DFT results

[PBE] (100) ordered W₀.₅Mo₀.₅Si₂ surface (space group C2/m), 3.9 Å film: surface energy = 2.34 J/m²
[PBE+D3(BJ)] (112̄0) LaAgZnAs₂ surface (space group P3m1), 6.4 Å film (remark: doubtful: it includes the strain energy of another functional's geometry): surface energy = 1.05 J/m²
[r2SCAN] (110) Ni₂CuAl surface (space group Pmm2), 8.3 Å film (remark: doubtful: it includes the strain energy of another functional's geometry): surface energy = 1.60 J/m²
[r2SCAN] Hg3SeTe2 (space group I-4m2), (100) surface, 9.0 Å film: surface energy = 0.14 J/m²
[SevenNet-l3i5 (machine-learned potential)] (112̄0) CuAlTe₂ surface (space group R3̄m), 5.9 Å film: surface energy = 0.51 J/m²
[PBE] Ga4PAs2Sb (space group Cm), (010) surface, 6.2 Å film: surface energy = 0.55 J/m²
[r2SCAN] (112̄0) Mg₃P₂ surface (space group P3̄m1), 6.2 Å film (remark: doubtful: it includes the strain energy of another functional's geometry): surface energy = 1.01 J/m²
[PBE] (010) orthorhombic InS surface, 10.7 Å film (remark: doubtful: it includes the strain energy of another functional's geometry): surface energy = 0.60 J/m²
[PBEsol] (101̄0) Ag₂In₃ surface (space group P3̄m1), 8.1 Å film: surface energy = 0.71 J/m²
[revTPSS] M-YTaO4 (space group C2/c), (010) surface, 5.5 Å film (remark: doubtful: it includes the strain energy of another functional's geometry): surface energy = 1.42 J/m²
[PBE] (001) HfSnSe₄ surface (space group I4₁/a), 10.3 Å film: surface energy = 0.33 J/m²
[PBEsol] (110) B2 FeAl surface, 8.0 Å film: surface energy = 2.27 J/m²
[PBE] (110) CuAsN₂ surface (space group I4̄2d), 4.8 Å film (remark: doubtful: it includes the strain energy of another functional's geometry): surface energy = 0.52 J/m²
[PET-MAD-S 1.6 (machine-learned potential)] Nb2WMo2 (space group C2/m), (100) surface, 13.0 Å film: surface energy = 2.69 J/m²
[PET-MAD-S 1.6 (machine-learned potential)] (101̄0) Ti₃CN₂ surface (space group P3̄m1), 10.5 Å film: surface energy = 3.45 J/m²
[PBE] (100) Zn₂CdS₃ surface (space group Cmc2₁), 17.8 Å film: surface energy = 0.34 J/m²
[MEAM (force field)] (110) Fe₅CoNi₄ surface (space group P2/m), 4.3 Å film: surface energy = 2.19 J/m²
[PBE+D3(BJ)] AuCuSb2 (space group P-3m1), (10-10) surface, 14.9 Å film (remark: doubtful: it includes the strain energy of another functional's geometry): surface energy = 0.84 J/m²
[optB88-vdW] (101̄0) Ti₂NbCN₂ surface (space group P3̄m1), 5.3 Å film (remark: doubtful: it includes the strain energy of another functional's geometry): surface energy = 2.93 J/m²
[PBEsol] (112̄0) CoAg surface (space group P6̄m2), 5.3 Å film: surface energy = 1.34 J/m²
[PBEsol] (100) GeSc₂Se₂Te₂ surface (space group Imm2), 8.4 Å film: surface energy = 0.32 J/m²
[AM05] Zr2NbC2N (space group P-3m1), (10-10) surface, 8.4 Å film (remark: doubtful: it includes the strain energy of another functional's geometry): surface energy = 3.58 J/m²
[PBE] (010) ordered Sc₀.₆In₀.₄N surface (space group Immm), 9.2 Å film: surface energy = 0.93 J/m²
[SevenNet-l3i5 (machine-learned potential)] (112̄0) Nb₃CN₂ surface (space group P6̄m2), 7.5 Å film: surface energy = 2.58 J/m²
[WC] (001) α-ZrSi surface (space group Pnma), 10.6 Å film (remark: doubtful: it includes the strain energy of another functional's geometry): surface energy = 2.51 J/m²
[PBE] (112̄0) ordered Mg₀.₂Cd₀.₈Se surface (space group R3m), 8.7 Å film: surface energy = 0.29 J/m²
[MACE-MPA-0 (machine-learned potential)] (112̄0) SnSi₂CGe₂ surface (space group P3m1), 5.7 Å film (remark: doubtful: the cell's symmetry or starting geometry may have kept it from a lower structure): surface energy = 0.90 J/m²
[PW91] (010) Ga₃As₂Sb surface (space group Imm2), 6.2 Å film (remark: doubtful: it includes the strain energy of another functional's geometry): surface energy = 0.59 J/m²
[PBEsol] (001) CoB surface (space group Pnma), 3.9 Å film: surface energy = 3.50 J/m²
[r2SCAN] TiMo2 (space group Fmmm), (010) surface, 11.4 Å film (remark: doubtful: it includes the strain energy of another functional's geometry): surface energy = 2.59 J/m²
[LDA] AgCu2Al3 (space group P2/m), (110) surface, 9.5 Å film (remark: doubtful: it includes the strain energy of another functional's geometry): surface energy = 0.86 J/m²
[PBE] (100) NbNO surface (space group I4₁md), 7.8 Å film (remark: doubtful: it includes the strain energy of another functional's geometry): surface energy = 0.66 J/m²